Calculated properties

gaseous GaMe2(iPr-amd)⁻, doublet, anion of: (N,N'-diisopropylacetamidinato)dimethylgallium / ωB97X-D3(BJ) (remark: the ion is at best metastable) / charge on the Ga atom from Hirshfeld population analysis (HPA) 0.45 e / Hirshfeld charge on each CH3 ligand -0.29 e / Hirshfeld partial charge of the N,N'-diisopropylacetamidinate (amd) ligand -0.86 e / Hirshfeld spin population on the Ga atom 0.03 / Hirshfeld spin population per methyl ligand (minimum value) 0.00 / max Hirshfeld ρ_spin on one CH₃ ligand 0.01